First-principles data

VFePd14 [P4/mmm, no. 123] by r2SCAN → density of states at the Fermi energy 0.91 per eV per atom
YBiO3 [R3c], Bi on Y's site, in the growth that favours it most by r2SCAN with HSE06 band edges (remark: further charges may be stable) → defect formation energy at mid-gap 0.35 eV
La2(CN2)NCl [Cmmm, no. 65], at T = 600 K by r2SCAN → κ_ph ∥ a 1.5 W/(m·K), lattice thermal conductivity along [010] 1.8 W/(m·K), c-axis lattice thermal conductivity 3.3 W/(m·K)
AuNbF10 [P-1, no. 2], gold-197 Mössbauer spectra by r2SCAN+rVV10 → Mössbauer quadrupole splitting of gold -1.65 mm/s, Au-site V_zz -15.3 ×10²¹ V/m², quadrupole asymmetry parameter for gold 0.26
LaAu2Al2 [I4/mmm], 197Au Mössbauer spectrum by r2SCAN → Mössbauer quadrupole splitting of gold 0.44 mm/s, Au-site V_zz 4.14 ×10²¹ V/m², quadrupole asymmetry parameter for gold 0.00
CdIn4As4S [R3m, no. 160], Li_Cd defect by HSE06 → E(-/0) - E_VBM 0.04 eV, E_CBM - E(-/0) 0.44 eV
Cu6SnWSe8 [F-43m, no. 216] by GW (G0W0 from r2SCAN) → calculated bandgap energy 0.98 eV
Ni2RhIr2 [C2/m, no. 12] by r2SCAN + SOC → magnetic anisotropy energy density 0.13 MJ/m³, MAE 0.018 meV per magnetic atom
Sr2Cu2ZnO2S2 [I4/mmm, no. 139], V_Zn[0] defect, under zinc-rich conditions by r2SCAN (remark: ends as Cu on Zn's site, 4.9 Å from a vacancy of Cu) → ΔM_net 0.0 μ_B
AuSn5 [Cmmm, no. 65] by r2SCAN → Au-site V_zz 4.67 ×10²¹ V/m², quadrupole asymmetry parameter for gold 0.23, Au quadrupolar coupling constant C_Q (absolute value) 61.8 MHz, highest nuclear quadrupole resonance frequency of gold 31.2 MHz
Sb3O4F [P21/c], holes by HSE06 + SOC → peak τ-scaled power factor σS²/τ at room temperature 5.0 ×10¹⁰ W/(m K² s), peak τ-scaled power factor σS²/τ at 600 K 10 ×10¹⁰ W/(m K² s), peak τ-scaled power factor σS²/τ at 900 K 16 ×10¹⁰ W/(m K² s)
Sr2MgIn [Cmcm] by r2SCAN → Mg quadrupolar coupling constant C_Q (absolute value) 7.94 MHz, highest nuclear quadrupole resonance frequency of magnesium 2.21 MHz, In-site V_zz -3.74 ×10²¹ V/m², quadrupole asymmetry parameter for indium 0.80, In quadrupolar coupling constant C_Q (absolute value) 69.8 MHz, highest nuclear quadrupole resonance frequency of indium 11.0 MHz
Nb6WFe [I4/mmm] by r2SCAN → Curie-Weiss temperature θ_CW 288 K
In5GaBi [P4/mmm] by r2SCAN → E_hull 100 meV per atom
NaGaSbH [P3m1, no. 156] by r2SCAN shifted to the HSE06 gap → direct absorption onset at α = 10 μm⁻¹ 2.62 eV
FeO3 [C2/m, no. 12] by r2SCAN+U+rVV10 → Bader volume averaged over Fe sites 7.6 Å3, Bader volume averaged over O sites 14.1 Å3
Ta6W5Ir [Immm, no. 71], iridium-193 Mössbauer spectra by r2SCAN → Mössbauer quadrupole splitting of iridium 0.48 mm/s, Ir-site V_zz 3.08 ×10²¹ V/m², quadrupole asymmetry parameter for iridium 0.08
ordered In0.25Al0.75Te [P63mc, no. 186] by r2SCAN+rVV10 and r2SCAN → polaron effective mass m*_p (electron) 0.42 m_e
TiFe2 on Ge(111) by r2SCAN → interface energy 0.28 J/m²
Sc3IrPd2 [P4/mmm, no. 123] by r2SCAN → Pd quadrupolar coupling constant C_Q (absolute value) 5.73 MHz, highest nuclear quadrupole resonance frequency of palladium 1.72 MHz
amorphous Sb10As9Si5S76 by r2SCAN+D3 (remark: a learned potential made the glass; the network and its density may be an artifact of the potential) → calculated E_g (without band tails) 2.177 eV
ZrPtAu [Cmcm, no. 63] by r2SCAN → Au-site V_zz -13.4 ×10²¹ V/m², quadrupole asymmetry parameter for gold 0.11, Au quadrupolar coupling constant C_Q (absolute value) 178 MHz, highest nuclear quadrupole resonance frequency of gold 89.0 MHz
orthorhombic ZnSb, O_Sb defect by HSE06 (remark: further charges may be stable) → E(3-/+) - E_VBM 0.10 eV, E_CBM - E(3-/+) 0.52 eV
K3SrEu2O6 [C2/m, no. 12] by HSE06 → calculated bandgap energy 0.23 eV
Sr3CuAu [C2/m, no. 12] by r2SCAN → Au quadrupolar coupling constant C_Q (absolute value) 175 MHz, highest nuclear quadrupole resonance frequency of gold 89.2 MHz
AuS2Cl2 [P-1], 197Au Mössbauer spectrum by r2SCAN+rVV10 → Mössbauer quadrupole splitting of gold -1.44 mm/s, Au-site V_zz -12.6 ×10²¹ V/m², quadrupole asymmetry parameter for gold 0.68
ordered AgBSe1.5S0.5 [C2, no. 5] by r2SCAN → √⟨u_a²⟩ of Ag at 298 K 0.163 Å, rms vibrational amplitude of Ag in the b direction at 298 K 0.136 Å, rms thermal displacement of Ag atoms parallel to c at 298 K 0.152 Å, √⟨u_a²⟩ of B at 298 K 0.092 Å, rms vibrational amplitude of B in the b direction at 298 K 0.093 Å, rms thermal displacement of B atoms parallel to c at 298 K 0.092 Å
C28H24N2O4S4 [P-1] by r2SCAN+rVV10 shifted to the HSE06 gap → direct contribution to the absorption coefficient at 589 nm 43 per μm
K4La3UTe8 [R-3m] by r2SCAN+rVV10 shifted to the HSE06 gap → calculated energy difference ΔE (absorption onset minus band gap) 0.05 eV, direct absorption onset at α = 10 μm⁻¹ 3.43 eV, direct contribution to the absorption coefficient at 589 nm 2.3 per μm, photovoltaic efficiency limit of a 0.5 μm film from direct optical transitions 27.0 %
PbCl2-type CaF2, negative charge carriers (e⁻) by HSE06 + SOC → peak τ-scaled power factor σS²/τ at room temperature 3.0 ×10¹⁰ W/(m K² s), peak τ-scaled power factor σS²/τ at 600 K 8.6 ×10¹⁰ W/(m K² s), peak τ-scaled power factor σS²/τ at 900 K 18 ×10¹⁰ W/(m K² s)
HgCrF6 [P-1, no. 2] by HSE06 → calculated E_g (direct) 3.00 eV, calculated energy gap including spin-orbit interaction 2.89 eV
MnCo3Ga4 [P4/mmm, no. 123] by r2SCAN + SOC → magnetic anisotropy energy density -0.13 MJ/m³, MAE -0.020 meV per magnetic atom